Calculations on KCo2Te2 (Cmmm) with r2SCAN meta-GGA yield an E_f of -0.4 eV/atom. Calculations on IrTeTm (F-43m) with r²SCAN+rVV10 yield an E_f of -1.0 eV/atom. Calculations on Ag2Al2SSe3 (C2) with r2SCAN meta-GGA yield an E_f of -0.8 eV/atom. Calculations on Ge3Li2Mg (Cmcm) with r²SCAN+rVV10 yield an E_f of -0.3 eV/atom. With r²SCAN+rVV10, we obtain for Ba3CdTe5 (P63/m) an E_f of -1.5 eV/atom. Calculations on NbMo2Al (Cmmm) with r2SCAN meta-GGA yield an E_f of -0.2 eV/atom. With r2SCAN meta-GGA, we obtain for S4SnSr3 (R3m) an E_f of -2.0 eV/atom. Calculations on AuCsMn3Te4 (Ima2) with r²SCAN+rVV10 yield an E_f of -0.7 eV/atom.